Simulation summary

AuNb2S4 in R-3m, rhombohedral by r2SCAN+rVV10 → net spin moment 0.00 μ_B/atom
Na2Li2ZnTeO6 in Fddd by HSE06 → net spin moment 0.00 μ_B/atom
CuMn14Se14At in I-4 by r2SCAN → largest local moment 4.26 Bohr magnetons, net magnetization 0.00 T, energy advantage of parallel spin alignment over the best alternative arrangement -124 meV per magnetic atom
V4Ni12Cu3Ga in P2_1/m, monoclinic by r2SCAN → D_calc 8.74 g/cm^3, formation energy with respect to competing phases 31 meV/atom, cohesive energy per atom 4.63 eV per atom, electronic density of states at the Fermi level N(EF) 0.56 per eV per atom
NiTiO3 in C2/m, monoclinic by r2SCAN → bulk elastic modulus 142 GPa
HfMoGa6 in Cmmm, orthorhombic by r2SCAN → bulk elastic modulus 131 GPa
RhTiVO6 in P2_1, monoclinic, (100) slab by r2SCAN (remark: on (100), C next to Rh, H to O and Rh) → activation barrier Ea for dissociative adsorption of CH4(g) calculated with the r2SCAN functional 0.29 eV, energy barrier for CH4 dissociation from the molecularly adsorbed state (r²SCAN) 0.80 eV, ETS for CH4 dissociation in r2SCAN 0.29 eV
Fe5As2Te2 in C2/m, monoclinic by r2SCAN → D_calc 7.11 g/cm^3, formation energy with respect to competing phases 62 meV/atom, cohesive energy per atom 3.78 eV per atom, electronic density of states at the Fermi level N(EF) 0.50 per eV per atom
MnFe3N4 in P-43m, cubic, (331) slab by r2SCAN → surface energy γ 1.57 J/m^2
MgGaAl2 in P4/mmm, tetragonal, (001) slab by r2SCAN → surface energy γ 0.73 J/m^2
tetragonal beta-Bi2O3, start: r²SCAN, carriers: electrons by G0W0@r2SCAN, with spin-orbit coupling where it matters, averaged at 300 K, over all directions → average electron effective mass me* from G0W0 0.37 m_0
tetragonal WSi2, (103) slab by r2SCAN → work function φ 4.55 eV [experimental value: WSi2 (I4/mmm): work function 4.7 eV (300 K)]
YB3O6 in Ibam, orthorhombic by r2SCAN → shear modulus of elasticity 64 GPa, elastic modulus 169 GPa
Ga7TcSi8O28 in P1, triclinic by r2SCAN (remark: the magnetic order is undecided) → energy advantage of parallel spin alignment over the best alternative arrangement 0.0 meV per magnetic atom
Co2CuBeSi4 in R-3m, rhombohedral by r2SCAN → bulk elastic modulus 166 GPa
ZnBe2S3 in P3_1, trigonal, (11-20) slab by r2SCAN → surface energy γ 0.58 J/m^2
orthorhombic TiNiSi in Pnma, orthorhombic, (210) slab, slab: large by RPBE → ΔE_H (RPBE) -0.73 eV
NiIrP6 in C2/m, (100) surface by r2SCAN → work function φ 5.70 eV
Sr5Pt2Ag2Sb4Cl2 in R-3m, rhombohedral by r2SCAN+rVV10 → net spin moment 0.00 μ_B/atom
CaLaAlGeO6 in R3 by HSE06 → theoretical direct band gap 5.82 eV, theoretical band-gap energy (incl. SOC) 5.68 eV
Zr2Ni6Rh in C2/m, (11-2) surface by r2SCAN → surface energy γ 2.39 J/m^2
Ta4CN3 in Fmm2, (100) surface by r2SCAN → surface energy γ 3.17 J/m^2
Os5As4S6 in P2_1/c, monoclinic by r2SCAN → net spin moment 0.00 μ_B/atom
NiP in Cmc2_1, orthorhombic, (310) slab, no spin by r2SCAN → surface energy γ 0.94 J/m^2